Computed values

With PBEsol on HSE06 geometries, we obtain for the Mn(Hf) defect in zircon-type HfSiO4 (charge -1, spin 2, about C2v symmetry, nucleus: Mn with 6 O at 1.97 to 2.22 Å, part of the defect and with the most spin) (remark: not checked against measurements) a CQ(⁵⁵Mn) of 46.7 MHz.